r2SCAN predicts that TiMo8 (space group #12) has a cell volume per atom of 16 Å^3/atom.

MGGAC gives Si substituting for P in NiAs-type AlP (space group P63/mmc) (4.17% Si) an average DOS within approximately ±0.4 eV of the Fermi level of 0.126 states/eV per atom.